Compound & Case & Theory & ZPL (h⁺ capture at q = -1) [eV] & E_rel (h⁺ capture at q = -1) [eV] & Average phonon energy for hole capture in charge state -1 [meV] & Huang–Rhys factor S (lower bound, hole capture, q = -1) & Classical NMP hole-capture barrier (initial charge state -1) [eV] & Free-to-bound emission linewidth at 300 K (hole capture in charge state -1) [eV] \\
\hline
4H-CSi & substitutional K on the Si site (K_{Si}), at the 2a Wyckoff position with 4 C nearest neighbours, average distance 1.88 Å & r2SCAN with HSE06 band edges & 1.81 & 0.21 & 79 & 2.7 & 3.02 & 0.32 \\